Simulation summary

crystal; space group; case; method; remark; result; experiment
F_O in amorphous In-Ga oxide (In:Ga = 1:2); -; O site, first-shell Ga at 1.88, 1.94, 2.03 and 2.07 Å in the undefected cell; hybrid DFT (HSE06); "a learned potential made the glass; not checked against measurements; one site in one model"; Fermi level, counted upwards from the conduction band minimum, at which the ion takes two electrons and parts into a neutral O vacancy and a distant ion (charge +1) 0.36 eV; -
3C-SiC; F-43m; W on Si's site, net spin 1 μB at charge +1 and 2 μB at charge 0; DD-r2SCAN; -; "(+1/0) level relative to the valence band maximum 1.82 eV; (+1/0) level's depth below the conduction band minimum 0.78 eV"; SiC (4H, P63mc): defect level below the conduction band = 1.45 eV (for W, deep donor (+/0), approximate optical photoionization threshold, photo-induced absorption threshold)
amorphous In-Ga-Zn-O (In:Ga:Zn = 2:1:3); -; "Zn atom (neighbours O at 1.92, 1.96 and 2.08 Å; nearest metal Zn at 2.64 Å; 1.59 Å from the defect) with the most spin in its sphere at an O vacancy with one H 3.5 Å away (charge 0; as H on metal; the missing O was bonded to 1 Ga and 3 Zn; the metals nearest to the vacant site are Zn at 1.6 Å, Zn at 2.0 Å, Zn at 2.0 Å, Zn at 2.2 Å and Zn at 3.2 Å)"; LAK on r2SCAN geometries; "a learned potential made the glass; this form is never the stable one in HSE06"; "site-projected s spin magnetisation (PAW sphere) 0.074 electrons; α minus β p-electron population in the atom's PAW sphere 0.068 electrons; n_d↑ − n_d↓ in the atom's PAW sphere -0.008 electrons"; -
h-BN; P63/mmc; N on B's site next to interstitial H, at the measured lattice, charge +1; DFT (r2SCAN); -; atoms-in-molecules (AIM) charge of one nitrogen atom 3.0 Å from the defect's center -2.22 e; -
low-density amorphous SiO2 network; -; reaction Si-O + H2 → Si-H + H-O of one molecule with one Si-O bond, in the cleavage product of an individual 1.62 Å Si–O bond chosen for a low-lying transition state, target Si bearing 4 O, departing O shared by 2 Si, bridging angle 129°; r2SCAN+rVV10; the glass is a bond-switching model; "Bader charge on Si at the site of attack 3.13 e; partial charge (Bader) on the leaving O -1.47 e; Bader charge q of the attacking H from the incoming molecule -0.65 e; partial charge (Bader) on the transferred H 0.65 e"; -
amorphous In-Ga-Zn oxide (In:Ga:Zn = 1:1:4); -; "O atom (bonded to 2 In and 2 Zn; 2.88 Å from the defect) at an O vacancy holding one H (charge +1; as H on metal; the missing O was bonded to 2 In and 2 Zn; nearest metals In at 1.9 Å, Zn at 2.0 Å, Zn at 2.2 Å, In at 3.0 Å and Ga at 3.0 Å)"; LAK on r2SCAN geometries; "such values missed their lab check; a learned potential made the glass"; ¹⁷O quadrupolar coupling constant C_Q 1.97 MHz; -
hexagonal gallium nitride; -; V_Ga–Mn_Ga complex, charge -3, spin 2, about Cs symmetry, nucleus: Mn with 4 N at 1.83 to 2.07 Å, part of the defect and with the most spin; r2SCAN on HSE06 geometries; "not checked against measurements; may be spin-contaminated"; manganese-55 quadrupolar coupling constant -33.5 MHz; -
vacant O site in amorphous Ga–Zn oxide (Ga:Zn = 5:1); -; sample #7, 174 atoms; DD-PBE0 + transition-state theory with r2SCAN prefactors; "a learned potential made the glass; not checked against measurements"; Arrhenius pre-exponential of the diffusivity as log10(D_0 in cm²/s), q = +2, T = 100–400 °C -1.8; -
cubic diamond (carbon); -; Zn_C, charge-neutral, N↑ − N↓ = 2; hybrid DFT (HSE06); rough, as its spin state depends on the k-points; "on-site force constant of Zn along the softest direction 23.4 eV/Å²; Zn self-force constant in the principal direction of intermediate stiffness 23.4 eV/Å²; largest eigenvalue of the on-site force-constant matrix of Zn 42.4 eV/Å²"; -
a-Ti45C30N25; -; rapidly cooled from the melt, vibrations excluded; LDA + Kubo-Greenwood on PBEsol geometries; "the same calculation in r2SCAN missed its lab check on glasses; the true value may be far higher, owing to localization; some light atoms bonded to each other; a learned potential made the glass"; residual (temperature-independent) part of the resistivity 283 micro-ohm cm; -
non-crystalline In-Zn oxide of metal composition In:Zn = 1:5; -; "O atom (bonded to 1 In and 3 Zn; 2.53 Å from the defect) at an O vacancy (charge +2; the missing O was bonded to 1 In and 3 Zn; nearest metals Zn at 1.7 Å, Zn at 1.9 Å, Zn at 2.5 Å, In at 2.7 Å and Zn at 3.3 Å)"; DFT (r2SCAN); "such values missed their lab check; a learned potential made the glass; includes a lasting rearrangement of the glass"; "¹⁷O quadrupolar coupling constant C_Q 3.28 MHz; quadrupolar asymmetry parameter η_Q 0.53"; -
W substituting for Hf near the a-HfO2/a-SiO2 interface; -; 0.3 Å from interface 2 in a-HfO2, coordinated by 7 O; hybrid DFT (HSE06); one site in one model; "M_tot (spin) for charge state -2 2 μ_B; nearest-neighbor distance of the W atom, to O, charge state -2 2.047 angstrom; net atomic charge on the W atom from IAO population analysis, charge state -2 1.39 e; Hirshfeld spin population of the most spin-polarized atom, W, charge state -2 1.58 μ_B"; -